First-principles data

* BaCo2Ga9 (space group P6/mmm): r²SCAN field gradient Vzz (Ba) 0.28 ×10²¹ V/m², field gradient's asymmetry (Ba) 0.00, quadrupole coupling size (Ba) 1.61 MHz, highest NQR line (Ba) 0.806 MHz, field gradient Vzz (Co) -1.79 ×10²¹ V/m², field gradient's asymmetry (Co) 0.00
* C7H6ClNO2 (space group P-1): r2SCAN+rVV10 electrons per atom (filled shells, N 2p) 3.6, band centre from the valence band top (filled shells, N 2p) -3.13 eV, electrons per atom (filled shells, Cl 3p) 5.1, band centre from the valence band top (filled shells, Cl 3p) -2.46 eV